DFT results

Within HSE06-D3(BJ)//r2SCAN+rVV10, the reaction Si-N-H* + BCl3 → Si-N-BCl2* + HCl (next cycle's ligand exchange; following N-H* + SiCl4 → N-SiCl3* + HCl and then N-SiCl3* + NH3 → N-SiCl2(NH2)* + HCl and then N-SiCl2(NH2)* + NH3 → N-SiCl(NH2)2* + HCl and then N-SiCl(NH2)2* + NH3 → N-Si(NH2)3* + HCl; the grafted Si is bonded to one NH of the surface) on β-Si3N4(0001) terminated with 6.0 NH2 and 6.0 NH groups per nm² (1.50 nm² cell) (remark: not checked against measurements) is found to have an E(pre-reaction complex) − E(surface) − E(gas-phase reactant) of -1.86 eV, a net energy change from isolated reactants to isolated products of -0.68 eV, a net energy change from isolated reactants to isolated products at the most favorable site examined of -0.85 eV, an energy of the adsorbed products relative to the separated reactants, prior to desorption of -0.97 eV and a ΔE for desorption of the volatile product of 0.29 eV.
Within HSE06-D3(BJ)//r2SCAN+rVV10, the reaction O-H* + SiMe4 → O-SiMe3* + CH4 (first ligand exchange) on α-cristobalite SiO2(101) surface with 4.9 single silanol groups/nm² (1.63 nm² cell) (remark: not checked against measurements) is found to have an E(pre-reaction complex) − E(surface) − E(gas-phase reactant) of -0.49 eV, a net energy change from isolated reactants to isolated products of -1.60 eV, an energy of the adsorbed products relative to the separated reactants, prior to desorption of -1.81 eV and a ΔE for desorption of the volatile product of 0.21 eV.
Within RPBE//r2SCAN+rVV10, the reaction GeH3CH3(g) → GeH2CH3* + H* (dissociative adsorption; GeH2CH3 goes to the Si rest atom and H to the Si adatom) at an adatom and the nearest rest atom (bare Si and bare Si) on clean Si(111)-(2×2) adatom reconstruction (1.54 nm² cell) (remark: not checked against measurements) is found to have an adsorption energy before reaction, E(adsorbed) − E(separated) of 0.13 eV and an energy of the product relative to the separated reactants of -1.41 eV.
The etch step (*Ge)3Ge• + BCl3(g) → (*Ge)3GeCl + BCl2(g) (the dangling bond taking Cl from BCl3) on Ge(111), with one H on each top Ge atom (1.25 nm² cell) was studied in RPBE//r2SCAN+rVV10 (remark: not checked against measurements; a state is metallic, and so sensitive to the k-mesh), where its E_ads = E(surface + reactant) − E(surface) − E(reactant) equals 0.11 eV.
Within r2SCAN+rVV10, the reaction Ta(NtBu)(NEt2)3 → Ta(NtBu)(NEt2)2* + NEt2* (dissociative adsorption) on bare α-Al2O3(0001) (1.37 nm² cell) (remark: not checked against measurements) is found to have an E(pre-reaction complex) − E(surface) − E(gas-phase reactant) of -4.20 eV, an energy of reaction from isolated reactants to product of -3.61 eV and a ΔE from isolated reactants to the product in its lowest-energy configuration found of -4.75 eV.